DFT results

With HSE06, we obtain for a neutral missing Hf atom (11-fold site) in Hf6BGe2 [P31m] (27-atom cell, from the pure elements) (remark: doubtful: it includes the strain energy of another functional's geometry) an E_f of 3.98 eV.

With PBEsol, we obtain for a neutral Ga vacancy in Pt2CuGa [P4/mmm] (32-atom cell, from the pure elements) an E_f of 2.71 eV.

With r2SCAN+D3(BJ), we obtain for a neutral native Hg interstitial in CsRbHgSn [Amm2] (32-atom cell, from the pure elements) (remark: doubtful: it includes the strain energy of another functional's geometry) an E_f of 0.30 eV.

With PET-OMat-S (machine-learned potential), we obtain for a neutral native Zn interstitial in BaZn3Ga [I4mm] (25-atom cell, from the pure elements) (remark: doubtful: it relaxed to a cell whose proportions differ from the given one's by over 8%) an E_f of 1.05 eV.

Calculations on a neutral native Ba interstitial in Ba3TaSn2O9 [P4/mmm] (30-atom cell, from the pure elements) with r2SCAN+D3(BJ) yield an E_f of 10.99 eV.

With rVV10, we obtain for a neutral missing Pd atom in Pd3In [P6_3/mmc] (24-atom cell, Pd-rich) (remark: doubtful: it includes the strain energy of another functional's geometry) an E_f of 0.70 eV.

Calculations on a neutral La-on-Pt antisite (4-fold site) in La2IrPt3Si4 [P-4m2] (40-atom cell, from the pure elements) with HSE06 (remark: doubtful: it includes the strain energy of another functional's geometry) yield an E_f of 3.58 eV.

With LDA, we obtain for the neutral O interstitial in FeCo14Ge [P4/mmm] (32-atom cell, from the pure elements) (remark: doubtful: it includes the strain energy of another functional's geometry) an E_f of -0.67 eV.

Calculations on a neutral Te vacancy in CsRbTe [P4/nmm] (24-atom cell, from the pure elements) with LDA (remark: doubtful: it includes the strain energy of another functional's geometry) yield an E_f of 3.51 eV.

Calculations on a neutral vanadium antisite on the Co site in V2Mn3CoSi2 [R3m] (32-atom cell, from the pure elements) with r2SCAN yield an E_f of 0.68 eV.

Calculations on a neutral missing Ni atom (5-fold site) in Ca2Ni3GaGe4 [P-4m2] (30-atom cell, from the pure elements) with LDA (remark: doubtful: it includes the strain energy of another functional's geometry) yield an E_f of 1.08 eV.

With OFR2, we obtain for a neutral missing As atom in BaHfAs2 [R-3m] (28-atom cell, from the pure elements) (remark: doubtful: it includes the strain energy of another functional's geometry) an E_f of 3.04 eV.

With LDA, we obtain for a neutral missing Rh atom (site 1 of 3) in Rh5Sn [Cmmm] (36-atom cell, Rh-rich) (remark: doubtful: it includes the strain energy of another functional's geometry) an E_f of 1.24 eV.

Calculations on a neutral missing Se atom (site 1 of 3) in Na4MgSi2Se6 [C2] (26-atom cell, from the pure elements) with optB86b-vdW (remark: doubtful: it includes the strain energy of another functional's geometry) yield an E_f of 2.62 eV.

With r2SCAN+D3(BJ), we obtain for a neutral missing Pd atom in YRh2PdGa4 [R-3m] (32-atom cell, from the pure elements) an E_f of 1.06 eV.

With PBEsol, we obtain for the neutral F interstitial in Ge15C [P1] (32-atom cell, C-rich) an E_f of -1.71 eV.

Calculations on a neutral native C interstitial in Zr4NbCN4 [Cm] (30-atom cell, from the pure elements) with r2SCAN+SOC (remark: doubtful: it includes the strain energy of another functional's geometry) yield an E_f of 4.06 eV.

Calculations on a neutral missing Sc atom (16-fold site) in ScFe3 [R-3m] (36-atom cell, Fe-rich) with r2SCAN (remark: doubtful) yield an E_f of 3.58 eV.

With HSE06, we obtain for a neutral missing Cd atom (site 3 of 5) in Cd5STe4 [Cm] (30-atom cell, from the pure elements) (remark: doubtful: it includes the strain energy of another functional's geometry) an E_f of 3.57 eV.

With HSE06, we obtain for a neutral missing Zr atom in CaZrFe4Si4 [P4/mmm] (40-atom cell, from the pure elements) (remark: doubtful: it includes the strain energy of another functional's geometry) an E_f of 4.93 eV.

Calculations on a neutral Al vacancy (site 1 of 7) in InAl7P2As6 [R3m] (48-atom cell, from the pure elements) with HSE06 (remark: doubtful: it includes the strain energy of another functional's geometry) yield an E_f of 5.12 eV.

With HSE06, we obtain for a neutral Ta antisite on the Mo site (site 2 of 3) in TaNb2Mo3 [Pmma] (24-atom cell, from the pure elements) (remark: doubtful: it includes the strain energy of another functional's geometry) an E_f of 0.03 eV.

With PBEsol, we obtain for a neutral As antisite on the In site (site 5 of 6) in In6GaP4As3 [Cm] (42-atom cell, from the pure elements) an E_f of 1.62 eV.

With r2SCAN, we obtain for a neutral missing Te atom (site 4 of 5) in Hg7ZnTe8 [Amm2] (32-atom cell, from the pure elements) an E_f of 1.42 eV.

Calculations on a neutral native W interstitial in TaWMoP3 [R3] (24-atom cell, from the pure elements) with LDA (remark: doubtful: it includes the strain energy of another functional's geometry) yield an E_f of 7.23 eV.

With SevenNet-0 (machine-learned potential), we obtain for a neutral missing C atom (5-fold site) in CsNaC2 [Pbcm] (32-atom cell, from the pure elements) (remark: doubtful: a label or description may not fit the structure that was computed) an E_f of 2.79 eV.

Calculations on a neutral missing Na atom in Na4UO5 [I4/m] (40-atom cell, from the pure elements) with SevenNet-0 (machine-learned potential) yield an E_f of 2.80 eV.

With PBEsol, we obtain for a neutral Li vacancy in LiMgFeO3 [C2] (36-atom cell, from the pure elements) an E_f of 3.10 eV.

Calculations on a neutral missing Sb atom (site 1 of 2) in Zr3Pd4Sb4 [I-42m] (33-atom cell, from the pure elements) with r2SCAN yield an E_f of 4.63 eV.

With r2SCAN, we obtain for a neutral missing Hf atom (site 2 of 2) in Hf5TiN6 [R32] (48-atom cell, from the pure elements) (remark: doubtful) an E_f of 4.05 eV.

With HSE06, we obtain for a neutral Ta antisite on the Ti site in Hf2TiTaN [P4/mmm] (30-atom cell, from the pure elements) (remark: doubtful: it includes the strain energy of another functional's geometry) an E_f of 0.44 eV.

Calculations on a neutral missing Zr atom (site 2 of 2) in Zr4SnC2Se [P-6m2] (32-atom cell, from the pure elements) with r2SCAN (remark: doubtful) yield an E_f of 4.43 eV.